Calculated properties

La2In3N5 in Cmc21 / r²SCAN / density: 6.50 g/cm³ / energy above competing phases: 32 meV/atom / cohesive energy: 4.54 eV/atom
Fe₁₇Rb₁₃O₃₂ in I4̄ / r²SCAN+U / shear modulus: 25 GPa / Young's modulus: 65 GPa
GaPdS₃ in Pnma / r²SCAN+rVV10 / energy of formation: -0.56 eV per atom
kesterite ZnAg₂SiS₄ / HSE06 / calculated band gap: 2.88 eV [experiment: ZnAg2SiS4 (monoclinic, Pc): band gap = 3.28 eV (direct)]
TiAl₃Na₂Cs₃F₁₈ in Cm / r²SCAN / volume: 17.6 Å³ per atom
AlCo₈ in I4/mmm, double counting: fixed, bands: r2scan, kelvin: 600 / r²SCAN+DMFT at 600 K with a fixed double counting, paramagnetic / paramagnet's gap by DMFT: 0.0 eV / paramagnet's largest lasting local moment along one axis by DMFT: 0.56 μB / largest instantaneous local moment along one axis by DMFT: 1.52 μB
Zr4Ta17Mn16 in I4/mmm / r²SCAN / volume: 15.3 Å³ per atom
Sb₂SiSe₇ in P2₁ / r²SCAN+rVV10 / calculated least direct gap: 0.47 eV
Au₅Fe₂As₃ in Cmc2₁ / r²SCAN+rVV10 / volume: 17.9 Å³ per atom
BiLuSrBaO₆ in Pc / r²SCANh / net moment: 0.00 μB per atom
Be₄P₂S(101) surface in I4̄m2 / r²SCAN / surface energy: 0.69 J/m²
CSb7 in R3m / r²SCAN+rVV10 / energy of formation: 0.45 eV per atom
VCo3Pd2 in C2/m / GGA-PBEsol / bulk modulus: 219 GPa
GaBiO₂ in P2₁ / r²SCAN+rVV10 / volume: 15.3 Å³ per atom
Sc₂SbS₅ in P3̄m1 / r²SCAN+rVV10 / density: 3.49 g/cm³ / energy above competing phases: 242 meV/atom / cohesive energy: 4.57 eV/atom / states at Fermi level: 0.38 per eV per atom
RuO₄ in C2/c / r²SCAN+rVV10 / volume: 14.4 Å³ per atom